Calculated properties

Compound; Space group; System; Functional; Remark; Result
amorphous phase of InGaZnO4 (3 K/ps quench); -; O atom (bonded to 3 Ga at 1.83 to 1.96 Å), pristine structure from quench run 7; HSE06 on r²SCAN geometries; "such values missed their lab check; a learned potential made the glass; the sign means little, as η is near 1"; ¹⁷O quadrupolar coupling constant C_Q -3.04 MHz
orthorhombic Pca2₁ HfO2; -; on a (111) polar-phase template at +1% epitaxial strain, each phase in its own minimum-energy orientation; HSE06 on r²SCAN+rVV10 geometries; not checked against measurements; "highest occupied level relative to that of the polar Pca2_1 film, aligned at the anions 0.00 eV; CBM relative to the polar Pca21 film's CBM, anion-aligned 0.00 eV"
wurtzite GaN; P63mc; interstitial Pd, in the lowest form on its migration path; PBEsol; not checked against measurements; "P_min (q = 0), lowest principal value of the elastic dipole tensor Pij (P > 0 for expansion) 20.5 eV; median of the three elastic dipole tensor eigenvalues for the defect with charge 0 (positive when the crystal tends to expand) 22.6 eV; highest principal component of the elastic dipole tensor, P_max (charge state 0, positive for expansion of the host) 29.1 eV"
bare CoSi2(111), ending in a Si-Co-Si trilayer; -; "Si atom (bonded to 3 H and N; one of 3 alike) of intact adsorbed trisilylamine, coverage 0.91 per nm²"; r²SCAN on r²SCAN+rVV10 geometries; at best metastable, as a reacted form is lower; "ground-state Bader charge of Si 2.68 e; final-state Bader charge of Si, including the core-hole charge 1.79 e; adsorbate Bader electron gain in the core-hole state (overstates charge transfer) 0.54"
SiO2(101) (α-cristobalite, 4.9 Si–CH3 nm⁻²); -; Cl atom (bonded to Si of the surface) of reacted Cl2 (split into CH3Cl (with CH3 from the slab, with no bond to the surface) and Cl (on Si)), at a coverage of 0.61/nm²; HSE06 ΔSCF on r²SCAN+rVV10 geometries; "its lab check passed, but had no case like this; other products may be lower"; binding energy Eb of the chlorine 2p3/2 level with respect to the vacuum level of the surface without adsorbates (calibrated to one measured line) 204.90 eV
bare TiN(100) surface; -; "reaction W(CO)6 → W(CO)5* + CO* at a full inhibitor layer of butanethiol (bound by BuSH → C4H9S* + ½ H2; 5.6 per nm²), less one molecule per cell,, 1.78 nm² periodic slab model"; r²SCAN+rVV10; "not checked against measurements; other bonds change too; the reference layer relaxed to a lower form"; reaction energy from the separated reactants to the adsorbed products 0.98 eV
clean wurtzite ZnO(10-10) surface; -; ligand transfer O* + PCl3 → O-PCl2* + Cl*, which hands Cl to a top Zn atom (originally bonded to 3 O), in-plane supercell area: 1.34 nm2; RPBE//r²SCAN+rVV10; not checked against measurements; reaction energy relative to the separated reactants -1.59 eV
decomposition of adsorbed Ta(NH)Br2 to adsorbed Ta(NH)Br and adsorbed Br on the nitrogen-terminated (10-11) face of ε-TaN; -; -; RPBE//rev-vdW-DF2; this method puts whole depositions too far uphill; reaction energy with each species adsorbed separately -0.28 eV
C6H6/C54-TiSi2(111) (Si-terminated, Si precoverage 17.6 nm⁻²); -; periodic surface cell of 1.82 square nanometres; RPBE//rev-vdW-DF2; "the same calculation in rev-vdW-DF2 missed its lab check on clean surfaces; the layer is metastable"; adsorbate binding energy (negative = attractive) 0.22 eV
CsCl-type NiAl(110) / 4 atomic planes of hcp Ru(0001) / CsCl-type NiAl(110) junction; -; stacking listed from the bottom, 7:13:7 coincidence supercell, up to 1.4% strain, close-packed rows aligned; r2SCAN; an idealized interface; "interlayer spacing (between the Ru and the upper NiAl) 2.19 Å; shortest Ru–Al distance across the interface between Ru and the upper NiAl 2.54 angstrom; shortest Ru–Ni distance across the interface between Ru and the upper NiAl 2.55 angstrom"
amorphous Si36N22C28H54 (SiCN:H, [H] = 39 at.%); -; reaction Si-H + HF → Si-F + H2 of one molecule with one Si-H bond, one representative scissile bond of 1.47 Å, first coordination shells: 1 H and 3 N around the attacked Si, 1 Si around the leaving H; transition-state theory on r²SCAN+rVV10; "not checked against measurements; the glass is a bond-switching model; may be several orders of magnitude too high; no tunnelling or back reaction"; "log10 of the reaction rate constant k in s⁻¹ at 25 °C, starting from the molecular precursor state beside the bond -13.3; log10(r/s⁻¹) for the per-bond rate r at 25 °C and an equilibrium gas pressure of 1 bar -13.4"
gas-phase reaction CaEt2 → CaHEt + C2H4; -; -; ωB97M(2)//PBE0-D3(BJ); not checked against measurements; reaction enthalpy ΔHr at T = 298 K 86.9 kJ/mol
(0001)-oriented β-Si3N4 with surface concentrations of 6.0 × 10¹⁴ NH2/cm² and 6.0 × 10¹⁴ NH/cm²; -; "Cl atom (bonded to Si; Cl-Si 2.04 Å; one of 4 alike) of intact adsorbed Si2Cl6, at a coverage of 0.67/nm²"; HSE06 ΔSCF on r²SCAN+rVV10 geometries; not checked against measurements; Cl 2p3/2 binding energy minus that of Cl bonded to Si in gaseous Si2Cl6 -2.55 eV
bare α-Al2O3(0001); -; recoil ejection of Al from the surface, Al atom 1.01 Å below the topmost atom, with 6 Al-O bonds to the surface, 25.2 eV recoil along the outward surface normal, 1.37 nm² cell, 0 K, single trajectory; r²SCAN molecular dynamics; -; "maximum force opposing ejection of the Al atom 6.95 eV/Å; displacement of Al along the outward surface normal at the maximum restoring force 2.24 angstrom; outgoing angle θ_out measured from the normal as the Al gets clear of the surface 0 °; lateral kinetic energy of the Al atom as it clears the surface 0.00 eV; lattice kinetic energy as the departing Al atom clears the slab 2.35 eV; greatest atomic displacement in the substrate at the instant the recoiling Al escapes 1.83 angstrom"
O at the fcc Ir Σ5 (210)[001] symmetric tilt GB; -; one segregated atom for every 0.83 nm² of boundary; RPBE; "only its sign in r2SCAN was checked against measurements; a lower, rearranged form isn't counted; the fracture surfaces are metastable"; effect of solute on work of separation, per solute atom, Rice-Wang (positive = cohesion-enhancing, negative = embrittling), without solute rearrangement to other surface sites -2.80 eV
gas-phase reaction WOF4(OH2) → WOF4 + H2O; -; -; CCSD(T)//PBE0-D3(BJ); -; bond strength as the dissociation enthalpy at T = 298 K 73.3 kJ/mol
rock salt Al0.67Sc0.33N with Lu on 8.33% of the cation sites; -; stress-free, one quasi-random Al28Sc16Lu4N48 cell; r²SCAN+rVV10; this method missed its lab check; relative energy with respect to the wurtzite phase 97.0 meV per formula unit
Pd adatom on free-standing single-layer 1T-PtSe2 with a V_Pt monovacancy; -; -; r²SCAN+rVV10; "not checked against measurements; may not be converged; a trap on the path costs more to leave; the highest hop lies on one face, not in the crossing"; "penetration barrier from above, relative to the landing site 0.22 eV; permeation barrier through the sheet from the lower side, relative to the adsorption site where the atom lands 2.01 eV"
formation of H⁺ and MoHF2 by cleavage of the rearranged molecular ion MoH2F2⁺ in the gas phase; -; -; ωB97M-V//ωB97X-D3(BJ); not checked against measurements; reaction energy for dissociation at 0 K 7.15 eV
electron-impact fragmentation of TaO2F gas into the cation TaO2⁺ and the atomic anion F⁻; -; -; r²SCAN-D4//ωB97X-D3(BJ); not checked against measurements; 0 K thermochemical threshold energy 11.43 eV
an O vacancy in amorphous In-Ga-Zn oxide (In:Ga:Zn = 2:1:3); -; 162-atom sample no. 5; r²SCAN + transition-state theory; "a learned potential made the glass; not checked against measurements"; "log₁₀ Dq (cm² s⁻¹), q = +2, at 100 °C -21.0; log₁₀ Dq (cm² s⁻¹), q = +2, at 200 °C -16.9; log₁₀ Dq (cm² s⁻¹), q = +2, at 300 °C -14.2; log₁₀ Dq (cm² s⁻¹), q = +2, at 400 °C -12.4"
W-for-Ta substitution in amorphous Ru50Ta50; -; unweighted average over sites; PBEsol on r²SCAN geometries; "not checked against measurements; a learned potential made the glass; only 2 sites gave a value"; substitutional formation energy referenced to bulk W and bulk Ta 0.67 eV
C (carbon); Fd-3m; hydrogen interstitial, charge 0, D3d symmetry, local vibrational mode: the only one; PBEsol at r²SCAN's lattice; rough, as the stretch pulls hard on its neighbours; harmonic wavenumber 2819 cm⁻¹
[Ir(H2O)6]³⁺ complex in water; -; octahedral, spin multiplicity 1; B3LYP-D4/C-PCM with no outer waters; -; "O–H bond length for the most positively charged H 0.976 angstrom; ZPVE 412.2 kJ/mol; harmonic Ir–ligand symmetric stretching frequency 523 cm⁻¹; Ir coordination number 6"
Ge (germanium); -; substitutional barium, atoms exchanged with reservoirs of the pure elements; HSE06; "an unsure finite-size correction; not converged with the cell's size; not checked against measurements"; "energy of defect formation with the Fermi level at the gap centre 2.54 eV; favored charge state for the Fermi level at the gap center -1 e; defect formation energy at the valence band maximum (q = 0) 2.55 eV; defect formation energy at the valence band maximum (q = -1) 2.92 eV; defect formation energy at the valence band maximum (q = -2) 3.44 eV"
tetragonal (P42/nmc) HfO2 with Sc on 6.25% of the cation sites and compensating vacancies on 1.56% of the O sites; -; clamped to the polar phase's (111) plane at +2% biaxial strain, in its own lowest orientation, one quasi-random Hf30Sc2O63 cell; PBEsol; "not checked against measurements; the tetragonal cell is distorted, and is tetragonal only on average"; tr(ε∞)/3 5.06
the gas-phase reaction Si(OMe)3(Me-amd) → Si(OMe)2(Me-amd) + OMe; -; Me-amd: N,N'-dimethylacetamidinato; a collision-limit estimate on CCSD(T)//PBE0-D3(BJ); not checked against measurements; "log10 of an upper bound on the high-pressure rate constant in s⁻¹ at 200 °C -32.0; log10 of an upper bound on the high-pressure rate constant in s⁻¹ at 300 °C -23.0; log10 of an upper bound on the high-pressure rate constant in s⁻¹ at 400 °C -16.7"
attack of aqueous HF, accompanied by HCl, that breaks the Si–Si bond of the Si cluster model Si(SiH3)(OH)2-SiH3; -; microsolvated by 3 additional H2O, c(preassociated etchant) = 1 mol/L, associative path; ωB97M-V/SMD//B3LYP-D4; this method missed its lab check; "free energy of activation ΔG_act (25 °C, max. rise from reactants or any prior minimum) 84.6 kJ/mol; log10 of the per-bond transition state theory rate in s⁻¹ at 25 °C with 1 M preformed etchant complex -2.0"
4H-silicon carbide; P63mc; hydrogen interstitial, 4H polytype, charge 0, spin 1/2, about C3v symmetry, nucleus: Si with 4 C at 1.88 to 1.89 Å, 2.48 Å from the atom with the most spin, mean of 3 alike; PBEsol on HSE06 geometries; "this charge is never the stable one; the isotropic part lacks core polarization"; "isotropic ²⁹Si hyperfine parameter A_iso -15.4 MHz; axial spin-dipolar term b of the ²⁹Si A-tensor (A∥ = a_iso + 2b) -1.22 MHz"
clean Si(001)-(2×1) surface; -; band of the antisymmetric deformation of SiH3 bonded to Ge (2 modes per cell) at the reacting site after the step SiH4(g) → SiH3* + H* (at neighbouring atoms of two dimers in one row (bare Ge and bare Ge)), slab model with a cell area of 2.4 nm²; r²SCAN+rVV10; the product may have lower forms; "intensity-weighted centroid of the harmonic frequencies 937 cm⁻¹; harmonic wavenumber with deuterium substituted for hydrogen 672 cm⁻¹"
aqueous-phase Si–O bond scission by HF + H3O⁺ in the SiO2 model cluster SiF3-OSi(OH)2F; -; microsolvated by 3 additional H2O, c(preassociated etchant) = 1 mol/L, associative path; ωB97M-V/SMD//B3LYP-D4; "this method missed its lab check; the change with temperature is unreliable"; "free energy of activation ΔG_act (80 °C, max. rise from reactants or any prior minimum) 53.4 kJ/mol; log10 of the per-bond transition state theory rate in s⁻¹ at 80 °C with 1 M preformed etchant complex 5.0"
anatase TiO2(101) with 3.4 HF per nm² adsorbed on the clean surface; -; removal of one surface atom as H2O(g), in-plane supercell area: 1.16 nm2; r²SCAN+rVV10; "not checked against measurements; a rebuilt layer, which a real surface needn't reach; an upper bound"; energy cost of removal at the easiest site found, with any ligands abstracted from the surface 1.16 eV